compound	system	theory	shortest Ir–Ir bond [Å]	largest bond length d(Ir–Ir) [Å]	Ir–N(ads) bond length [Å]
p(2×2)-O/Ir(111) (0.25 ML, fcc hollow)	surface Ir atom (bonded to 9 Ir, and to N of the adsorbate; 1.2 Å below the adsorbate-free surface's top heavy atom) beside intact adsorbed NH, coverage 0.98 per nm²	r²SCAN+rVV10	2.69	2.78	1.99